Computed values

Hf3Zn3N [Fd-3m]; GGA-PBEsol; bulk modulus B$_0$ 152 GPa
monoclinic BiCd$_2$AlO$_6$ [P2$_1$/c, #14]; r2SCAN meta-GGA; bulk modulus B$_0$ 177 GPa
monoclinic BiTeO$_4$ [Cc, #9]; r2SCAN+rVV10; bulk modulus B$_0$ 94 GPa
orthorhombic Sc$_3$P$_2$S [Immm, #71]; GGA-PBEsol; bulk modulus B$_0$ 106 GPa
cubic Mg$_3$Pd$_{20}$P$_6$ [Fm$\bar{3}$m, #225]; r2SCAN meta-GGA; bulk modulus B$_0$ 162 GPa
rhombohedral In(OH)$_3$ [R$\bar{3}$, #148]; r2SCAN meta-GGA; bulk modulus B$_0$ 79 GPa; vs experiment: In(OH)3 (Im-3): bulk modulus 99 GPa
tetragonal Zr$_6$PtGa [P4/mmm, #123]; r2SCAN meta-GGA; bulk modulus B$_0$ 115 GPa
Ga3Ir(NO2)4(NO3)16 [P1]; r2SCAN+rVV10; bulk modulus B$_0$ 19 GPa
orthorhombic TiIrO$_4$ [Cmmm, #65]; r2SCAN meta-GGA; bulk modulus B$_0$ 264 GPa
TiVI6 [P-31m]; r2SCAN meta-GGA; bulk modulus B$_0$ 8 GPa
RbAg3Al2 [Cmcm]; r2SCAN meta-GGA; bulk modulus B$_0$ 47 GPa
NaLi3SiO4 [I4/m]; r2SCAN meta-GGA; bulk modulus B$_0$ 76 GPa